Calculated properties

| formula | space group | system | theory | remark | result | expt. |
|---|---|---|---|---|---|---|
| CuPt-ordered Ga2PAs | - | - | GLLB-SC | - | hole effective mass mh* harmonically averaged over directions 0.180 mₑ | - |
| 6H-SiC | - | +5.4% shear deformation between [11-20] and [1-100] | r2SCAN | - | hole effective mass mh* harmonically averaged over directions 0.618 mₑ; energy relative to the unstrained structure 19.50 meV per atom; shear stress 11.20 GPa | unstrained SiC (6H, P63mc): hole mass 1 m_e (single overall value) |
| C24H20ClNO2S2 | No. 2 | - | rev-vdW-DF2 | - | hole effective mass mh* harmonically averaged over directions 7.682 mₑ | - |
| Cd6S2SeTe3 | No. 156 | - | r2SCAN | - | hole effective mass mh* harmonically averaged over directions 0.259 mₑ | - |
| La2O3 | No. 62 | - | TASK | - | hole effective mass mh* harmonically averaged over directions 2.521 mₑ | - |
| LiLu2NbO6 | No. 14 | - | r2SCAN | doubtful | hole effective mass mh* harmonically averaged over directions 2.793 mₑ | - |
| MgSn2Se3 | No. 12 | C2/m-type ordering | vdW-DF-cx | doubtful | hole effective mass mh* harmonically averaged over directions 0.236 mₑ | - |
| RbMgCuTe2 | I-4m2 | - | WC | doubtful | hole effective mass mh* harmonically averaged over directions 0.476 mₑ | - |
| Rb2TiWN4 | No. 82 | +2% equibiaxial strain in (001), other strain components zero | LAK | - | hole effective mass mh* harmonically averaged over directions 0.710 mₑ | - |
| Bi3NbO7 | No. 20 | - | LDA | doubtful | hole effective mass mh* harmonically averaged over directions 1.168 mₑ | - |
| C9H5N | No. 2 | - | rVV10 | - | hole effective mass mh* harmonically averaged over directions 2.866 mₑ | - |
| Mg2HfZrN4 | No. 10 | +2% equibiaxial strain in (001), other strain components zero | MGGAC | - | hole effective mass mh* harmonically averaged over directions 0.507 mₑ | - |